Computed values

compound  space group  system  theory  surface energy per unit area [J m-2]
KInSe(1 1 0)  Cmcm, No. 63  11.8 Å slab  DFT-PBEsol  0.50
Ba3In2Bi4  C2/m  (010) surface, 4.9 Å film  DFT-PBEsol  0.52